{"formula": "tetragonal Ba3GeSe4", "sg": "No. 123", "xc": "DFT-r2SCAN", "atomic volume [Å³ per atom]": 34}